| formula | space group | method | bulk modulus [GPa] |
|---|---|---|---|
| Mg5Co9As7 | P-6 | PET-OMat-S (machine-learned potential) | 125 |
| cubic Hf4C3N | Pm-3m | r²SCAN | 265 |